Computed values

DFT-r2SCAN run on Rb2(NO2)Cl (Amm2) finished: high-frequency dielectric constant ε∞ (r2SCAN) = 2.40
DFT-r2SCAN run on scandium zirconium niobium nitride (Sc2ZrNbN4) (P4/mmm) finished: mass density = 6.07 g/cc, signed distance to the hull of all other phases (positive above) = 94 meV/atom, crystal binding energy relative to isolated atoms = 6.81 eV per atom, DOS(EF) = 0.30 per eV per atom
DFT-r2SCAN run on lead mercury fluoride (PbHg2F6) (Immm) finished: mass density = 8.81 g/cc, signed distance to the hull of all other phases (positive above) = -2 meV/atom, crystal binding energy relative to isolated atoms = 2.93 eV per atom
isotropic Eliashberg theory in r²SCAN run on yttrium phosphide (Y2P) (R-3m) finished: superconducting transition temperature from isotropic Eliashberg theory = 0.0 K
r²SCAN+rVV10 run on Hg2Zn2(SO4)3 (Cmcm) finished: cell volume per atom = 13 Å3/atom
DFT-PBE run on Zr2BTe (P63/mmc) finished: mass density = 6.89 g/cc, signed distance to the hull of all other phases (positive above) = 32 meV/atom, crystal binding energy relative to isolated atoms = 6.10 eV per atom, DOS(EF) = 0.58 per eV per atom
PBE against the same structure run on CsCl-type LiAg (Pm-3m), compare: structure finished: energy with respect to the lower-energy polymorph reported for the trial (PBE) = 1 meV/atom
DFT-HSE06 run on α-SrCN2 finished: calculated Eg = 4.8 eV
DFT-r2SCAN run on Na2TiGeO5 (Ima2) finished: E_form = -2.4 eV per atom
r²SCAN+rVV10 run on Na3TlBr3Cl (Pm-3m) finished: magnetic moment per atom = 0.0 μB/atom
DFT-r2SCAN run on silver vanadium oxide (Ag3VO4) (R3c) finished: calculated Eg = 1.4 eV
r²SCAN+U run on nickel manganese oxide (Ni3MnO4) (Pmmm) finished: calculated minimum direct band gap = 2.45 eV
a calculation of effective masses (r²SCAN on HSE06's structure, without spin-orbit coupling) run on ScSbO4 (I41md) finished: average hole effective mass = 1.89 m₀, conduction-band density of states effective mass = 0.38 m₀, lightest principal electron mass = 0.33 m₀, electron effective mass in the heaviest direction = 0.42 m₀, energy of the next band above the CBM at the same k-point, relative to the CBM = 1.78 eV, valence-band DOS effective mass = 1.83 m₀
DFT-r2SCAN run on intermetallic Na3TiPt2 (P4/mmm) finished: E_form = -0.5 eV per atom
r²SCAN+rVV10 run on sodium niobium telluride (NaNbTe2) (P-6m2) finished: calculated Kane energy parameter of the lowest vertical band-to-band transition = 1.89 eV
DFT-r2SCAN run on beryllium zinc phosphide (Be2Zn2P3) (I-4m2) finished: mass density = 3.53 g/cc, signed distance to the hull of all other phases (positive above) = 83 meV/atom, crystal binding energy relative to isolated atoms = 3.19 eV per atom, DOS(EF) = 0.21 per eV per atom
r²SCAN+U run on lithium copper cobalt oxide (Li5Cu3Co2O10) (C2/m) finished: E_form = -1.4 eV per atom
DFT-r2SCAN run on α-PdCl2 (Pnnm), temperature: 600, doping: 21 finished: two-signed S(600 K) = 0 uV/K
DFT-r2SCAN run on intermetallic Y2GaSn3 (Amm2) finished: intrinsic resistivity at 300 K = 27 uOhm cm
r²SCAN+rVV10 with independent particles and HSE06's gap, where absorption reaches 1 per μm run on KAuTe (Pmma), gap: HSE06, wavelength: 589, thickness: 500 (remark: by direct transitions alone, 1.07 eV above the indirect gap) finished: photon energy at α = 1 × 10⁴ cm⁻¹ = 3.19 eV
DFT-r2SCAN run on cesium uranium oxide (Cs4UO5) (I4/m) finished: mass density = 5.41 g/cc, signed distance to the hull of all other phases (positive above) = -25 meV/atom, crystal binding energy relative to isolated atoms = 4.65 eV per atom
DFT-r2SCAN run on Sc3AsS2 (Immm) finished: cell volume per atom = 19 Å3/atom
r²SCAN, from the Fermi surface run on niobium platinum germanide (NbPtGe) (Pnma) finished: mean intraband plasma frequency = 2.70 eV
r²SCAN+D4 run on SbOF (Aem2) finished: E_form = -1.9 eV per atom